Computed values

[r2SCAN+rVV10] CsRb2H3 (P-3m1, #164): average Bader volume per Cs atom = 41.3 Å^3, average Bader volume per Rb atom = 32.1 Å^3, average Bader volume per H atom = 20.5 Å^3
[r2SCAN] BaIn6 (P4/nbm): average Bader volume per Ba atom = 29.4 Å^3, average Bader volume per In atom = 30.0 Å^3